Simulation summary

Compound & Symmetry & Case & Functional & Calculated widest gap near the Fermi level [eV] & Calculated gap between filled and empty levels [eV] \\
\hline
GaPSe$_{4}$ & No. 112 & antimony-for-selenium substitution (SbSe), 1 in 32 & r²SCAN+D3(BJ) & 0.846 & 0.441 \\